Task: estimate the r²SCAN result for the (0001) face of Hg4Hf5N4 (space group R-3m, #166) (remark: on (0001), next to Hg).
Answer: E_ads(dissociated H2, adjacent fragments, r2SCAN) 1.45 eV